Calculations on TiWO5 (Pm) (at 5 GPa) with DFT-PBEsol (remark: doubtful) yield a CBM effective mass of 0.69 m0.
With SCAN, we obtain for tetragonal CsPbCl₂Br (P4/mmm) (uniaxial strain ∥ [100]: -3%, transverse dimensions constant) a CBM effective mass of 0.21 m0.
With DFT (LDA), we obtain for 3R-MoS₂ (under +2.25% shear between [0001] and [11-20]) (remark: doubtful: the result may have an error that comes from the set-up or the analysis) a CBM effective mass of 0.59 m0. Experimentally, MoS2 (P63/mmc) has an electron mass of 0.85 m_e (approximate, electron-doped surface layer, density of order 1e13 cm-2, ARPES).
With rev-vdW-DF2, we obtain for W4S3Se5 (P3m1) (-1% biaxial strain in the (0001) plane) a CBM effective mass of 0.49 m0.